Simulation summary

With LDA, we obtain for (111)-oriented silicon with 66.7% H and 33.3% F surface coverage at −1% strain a surface grafting energy of -0.294 eV per site. With r2SCAN, we obtain for arsenolite (arsenic(III) oxide) (Fd$\bar{3}$m, no. 227) a density of 3.72 g/cc, an energy above the convex hull of competing phases of -114 meV/atom and an energy of cohesion of 4.11 eV per atom. In experiments on it, the density is 3890 kg/m³ (cubic (arsenolite)) and the cohesive energy is 4.1007 eV per atom (arsenolite, 0 K). Calculations on a (100)-oriented surface of RhSbS (P2$_1$3, no. 198) with r2SCAN+rVV10 yield an ionisation energy of 5.08 eV. Calculations on the Li-Ir-Ga compound Li$_3$Ir$_4$Ga$_8$ (Pm$\bar{3}$m, no. 221) with r2SCAN yield a density of 10.39 g/cc, an energy above the convex hull of competing phases of 6 meV/atom, an energy of cohesion of 4.24 eV per atom and a density of states at the Fermi energy of 0.42 per eV per atom.